First-principles data

Compound; Space group; Theory; Remark; Sn2MnTe4–Ge2MnTe4 mixing energy (C2/m endmembers as reference) [meV atom⁻¹]
SnGeMnTe4; Cm; rev-vdW-DF2+SOC; doubtful: it includes the strain energy of another functional's geometry; 4.941